Simulation summary

## Ga5As2Sb3 (I-4m2)
DFT-PBEsol results
minimum optical phonon frequency ω_min at the Γ point (imaginary modes negative): 44.97 cm⁻¹
mean κ_lat (T = 300 K): 15.71 W/m-K
κL (⊥ c, 300 K): 17.57 W/m-K
average κL at 300 K (isotopically pure): 15.97 W/m-K

## 2H-vanadium disulfide (P6_3/mmc)
HSE06+D3(BJ) results
minimum optical phonon frequency ω_min at the Γ point (imaginary modes negative): 41.88 cm⁻¹

## Cs2LiAlCl6 (Fm-3m)
DFT-HSE06 results
minimum optical phonon frequency ω_min at the Γ point (imaginary modes negative): -52.37 cm⁻¹

## Cu2CdGeS2Se2 (Fmm2), -3.6% biaxial strain in the (001) plane, other dimensions held
DFT-HSE06 results
minimum optical phonon frequency ω_min at the Γ point (imaginary modes negative): 44.83 cm⁻¹

## K2CdSnS4 (I-42m)
DFT-r2SCAN results
minimum optical phonon frequency ω_min at the Γ point (imaginary modes negative): 67.10 cm⁻¹
average electronic part of the relative permittivity: 4.492
mean long-wavelength refractive index: 2.119
birefringence Δn (ne − no): 0.275

## RbMgSbCl6 (P312)
DFT-PBEsol results
minimum optical phonon frequency ω_min at the Γ point (imaginary modes negative): 31.21 cm⁻¹
average electronic part of the relative permittivity: 3.045
mean long-wavelength refractive index: 1.745
birefringence Δn (ne − no): -0.168

## HfS (hafnium monosulfide) (P6_3/mmc), on the lattice of TiS
HSEsol results
minimum optical phonon frequency ω_min at the Γ point (imaginary modes negative): 177.5 cm⁻¹

## ZrSnTe4 (P3m1)
r²SCAN+D3(BJ) results
minimum optical phonon frequency ω_min at the Γ point (imaginary modes negative): 16.92 cm⁻¹

## Au2AgZn (P4/mmm), at 9 GPa
DFT-r2SCAN results
minimum optical phonon frequency ω_min at the Γ point (imaginary modes negative): 73.51 cm⁻¹

## KLiZnTe2 (P3m1)
LDA+U results
minimum optical phonon frequency ω_min at the Γ point (imaginary modes negative): 51.62 cm⁻¹

## Ga5P2Sb3 (I-4m2)
PET-MAD-S 1.6 (machine-learned potential) results
minimum optical phonon frequency ω_min at the Γ point (imaginary modes negative): 52.21 cm⁻¹
mean κ_lat (T = 300 K): 18.86 W/m-K
κL (⊥ c, 300 K): 21.69 W/m-K
average κL at 300 K (isotopically pure): 19.27 W/m-K

## zinc-blende HgSe (F-43m), -1.5% uniaxial strain along [111]
MACE-MPA-0 (machine-learned potential) results
minimum optical phonon frequency ω_min at the Γ point (imaginary modes negative): 105.0 cm⁻¹

## D022 VPd3, +2% biaxial strain in the (001) plane
MEAM (force field) results
minimum optical phonon frequency ω_min at the Γ point (imaginary modes negative): 163.0 cm⁻¹

## Zr2Nb2CN3 (P4mm)
DFT-PBEsol results
minimum optical phonon frequency ω_min at the Γ point (imaginary modes negative): 133.9 cm⁻¹

## BeCd3Te4 (I-42m)
DFT-PBEsol results
minimum optical phonon frequency ω_min at the Γ point (imaginary modes negative): 39.96 cm⁻¹
mean κ_lat (T = 300 K): 4.614 W/m-K
κL (⊥ c, 300 K): 4.862 W/m-K
lattice thermal conductivity in the c direction at 300 K: 4.118 W/m-K
average κL at 300 K (isotopically pure): 4.710 W/m-K

## B19 TiPt (Pmma), -1% biaxial strain in the (001) plane
DFT-HSE06 results
minimum optical phonon frequency ω_min at the Γ point (imaginary modes negative): 76.11 cm⁻¹